{"compound": "Zn₆S₃Se₂Te", "space_group": "P31m", "method": "DFT (PBEsol)", "hole conductivity effective mass (directional harmonic mean) [mₑ]": 0.298, "shear modulus (VRH average) [GPa]": 29.52, "Young's modulus E in the Hill approximation [GPa]": 77.22, "elastic stiffness constant C11 [GPa]": 108.2, "elastic stiffness constant C12 [GPa]": 49.78}
{"compound": "YNaOS", "space_group": "R3̄m", "method": "r2SCAN meta-GGA", "hole conductivity effective mass (directional harmonic mean) [mₑ]": 2.465}
{"compound": "CdZn₃S₃Se", "space_group": "R3m", "method": "DFT (PBEsol)", "hole conductivity effective mass (directional harmonic mean) [mₑ]": 0.336, "shear modulus (VRH average) [GPa]": 27.35, "Young's modulus E in the Hill approximation [GPa]": 72.65, "elastic stiffness constant C11 [GPa]": 114.7, "elastic stiffness constant C12 [GPa]": 53.44}
{"compound": "InGaAlN3", "space_group": "P3m1", "method": "r2SCAN meta-GGA", "remark": "doubtful", "hole conductivity effective mass (directional harmonic mean) [mₑ]": 0.462}
{"compound": "BeCdSi2As4", "space_group": "I-4", "method": "DFT (PBEsol)", "hole conductivity effective mass (directional harmonic mean) [mₑ]": 0.194, "shear modulus (VRH average) [GPa]": 42.66, "Young's modulus E in the Hill approximation [GPa]": 107.3, "elastic stiffness constant C11 [GPa]": 113.8, "elastic stiffness constant C12 [GPa]": 52.27}
{"compound": "Al₃PAs₂", "space_group": "Imm2", "method": "TASK", "hole conductivity effective mass (directional harmonic mean) [mₑ]": 0.368}
{"compound": "Zn₂Sn₂S₃Se", "space_group": "R3m", "method": "r2SCAN meta-GGA", "remark": "doubtful: it relaxed to a cell whose proportions differ from the given one's by over 8%", "hole conductivity effective mass (directional harmonic mean) [mₑ]": 0.996, "shear modulus (VRH average) [GPa]": 10.41, "Young's modulus E in the Hill approximation [GPa]": 26.74, "elastic stiffness constant C11 [GPa]": 88.37, "elastic stiffness constant C12 [GPa]": 42.46}
{"compound": "RbCdAs", "space_group": "P4/nmm", "method": "MGGAC", "hole conductivity effective mass (directional harmonic mean) [mₑ]": 0.519}
{"compound": "LuRhH₆", "space_group": "R3̄m", "method": "DFT (PBEsol)", "hole conductivity effective mass (directional harmonic mean) [mₑ]": 0.197, "shear modulus (VRH average) [GPa]": 50.15, "Young's modulus E in the Hill approximation [GPa]": 126.7, "elastic stiffness constant C11 [GPa]": 178.9, "elastic stiffness constant C12 [GPa]": 49.09}
{"compound": "Al₂Ga₂GeSb₂Te", "space_group": "C2", "method": "r²SCAN+D3(BJ)", "hole conductivity effective mass (directional harmonic mean) [mₑ]": 0.244, "mixing energy relative to Ga₄GeSb₂Te and Al₄GeSb₂Te in the I4̄2m structure [meV/atom]": 2.110}
{"compound": "CuAgGeS₂Te", "space_group": "Cm", "method": "r2SCAN meta-GGA", "hole conductivity effective mass (directional harmonic mean) [mₑ]": 0.262}
{"compound": "Ga₂Se₃S₂", "space_group": "Cm", "method": "r²SCAN+D3(BJ)", "hole conductivity effective mass (directional harmonic mean) [mₑ]": 0.375, "maximum zone-centre vibrational frequency of the computational cell [cm⁻¹]": 348.5}
{"compound": "ZnTl2SiP4", "space_group": "I-42m", "method": "r2SCAN meta-GGA", "hole conductivity effective mass (directional harmonic mean) [mₑ]": 0.144}
{"compound": "Na₂GeBr₂Cl₂", "space_group": "Cmmm", "method": "TM", "hole conductivity effective mass (directional harmonic mean) [mₑ]": 1.102}
{"compound": "CsAg₂Cl₃", "space_group": "Immm", "method": "DFT (PBEsol)", "hole conductivity effective mass (directional harmonic mean) [mₑ]": 0.938, "shear modulus (VRH average) [GPa]": 8.07, "Young's modulus E in the Hill approximation [GPa]": 22.17, "Poisson's ratio (Voigt–Reuss–Hill average)": 0.373, "aggregate compressional wave velocity V_P [km/s]": 2.928}
{"compound": "Be₃Zn₃S₄Te₂", "space_group": "P3m1", "method": "DFT (PBEsol)", "hole conductivity effective mass (directional harmonic mean) [mₑ]": 0.358, "shear modulus (VRH average) [GPa]": 39.42, "Young's modulus E in the Hill approximation [GPa]": 100.2, "elastic stiffness constant C11 [GPa]": 128.2, "elastic stiffness constant C12 [GPa]": 49.67}
{"compound": "Sn₂HfGeAs₄", "space_group": "Cm", "method": "r2SCAN meta-GGA", "hole conductivity effective mass (directional harmonic mean) [mₑ]": 0.701}
{"compound": "Sr₂H₃Br", "space_group": "P3̄m1", "method": "r2SCAN meta-GGA", "hole conductivity effective mass (directional harmonic mean) [mₑ]": 0.358}
{"compound": "V₂CdCl₆", "space_group": "C2/m", "method": "SOGGA", "remark": "not the ground state; doubtful", "hole conductivity effective mass (directional harmonic mean) [mₑ]": 4.901}
{"compound": "SrCaZnBiAs", "space_group": "Cmc2₁", "method": "HISS", "hole conductivity effective mass (directional harmonic mean) [mₑ]": 0.152, "mixing energy relative to SrCaZnAs₂ and SrCaZnBi₂ in the Cmc21 structure [meV/atom]": 2.432}
{"compound": "LiZnPO₄", "space_group": "I4̄", "method": "DFT (PBEsol)", "hole conductivity effective mass (directional harmonic mean) [mₑ]": 2.752, "shear modulus (VRH average) [GPa]": 28.54, "Young's modulus E in the Hill approximation [GPa]": 74.94, "elastic stiffness constant C11 [GPa]": 94.68, "elastic stiffness constant C12 [GPa]": 41.46}
{"compound": "BaBeSbH", "space_group": "P3m1", "method": "TASK", "hole conductivity effective mass (directional harmonic mean) [mₑ]": 0.403}
{"compound": "CdAgPO₄", "space_group": "I4̄", "method": "DFT (PBEsol)", "hole conductivity effective mass (directional harmonic mean) [mₑ]": 3.773, "shear modulus (VRH average) [GPa]": 9.41, "Young's modulus E in the Hill approximation [GPa]": 26.94, "elastic stiffness constant C11 [GPa]": 93.33, "elastic stiffness constant C12 [GPa]": 77.91}
{"compound": "NaHg₂GaS₄", "space_group": "I4̄2m", "method": "MS1", "hole conductivity effective mass (directional harmonic mean) [mₑ]": 0.398}
{"compound": "In₂Ga₂STe₃", "space_group": "P3m1", "method": "r²SCAN+D3(BJ)", "hole conductivity effective mass (directional harmonic mean) [mₑ]": 0.224}
{"compound": "Al₄GaNPAs₃", "space_group": "Cm", "method": "HSE06 hybrid DFT", "hole conductivity effective mass (directional harmonic mean) [mₑ]": 0.424, "mixing energy relative to Ga₅NPAs₃ and Al₅NPAs₃ in the Cm structure [meV/atom]": 22.05}
{"compound": "Na₂Li₂Zn₂Se₃S", "space_group": "Cm", "method": "r2SCAN meta-GGA", "hole conductivity effective mass (directional harmonic mean) [mₑ]": 0.652, "shear modulus (VRH average) [GPa]": 22.69, "Young's modulus E in the Hill approximation [GPa]": 56.87, "maximum zone-centre vibrational frequency of the computational cell [cm⁻¹]": 433.8, "mixing energy relative to NaLiZnSe₂ and NaLiZnS₂ in the P3m1 structure [meV/atom]": 16.85, "Poisson's ratio (Voigt–Reuss–Hill average)": 0.253}
{"compound": "Mg₂HgZnTe₂Se₂", "space_group": "Pmm2", "method": "r2SCAN meta-GGA", "remark": "doubtful", "hole conductivity effective mass (directional harmonic mean) [mₑ]": 0.344}
{"compound": "Pb₃SnSSe₃", "space_group": "Cm", "method": "r2SCAN meta-GGA", "remark": "doubtful", "hole conductivity effective mass (directional harmonic mean) [mₑ]": 0.185}
{"compound": "K₂CaCl₄", "space_group": "C2/m", "method": "r2SCAN meta-GGA", "remark": "doubtful", "hole conductivity effective mass (directional harmonic mean) [mₑ]": 1.885}
{"compound": "Be₃Hg₂ZnSe₆", "space_group": "P3m1", "method": "r2SCAN meta-GGA", "hole conductivity effective mass (directional harmonic mean) [mₑ]": 0.280}
{"compound": "MgPb₂SSe₂", "space_group": "P3̄m1", "method": "MS2", "hole conductivity effective mass (directional harmonic mean) [mₑ]": 0.203}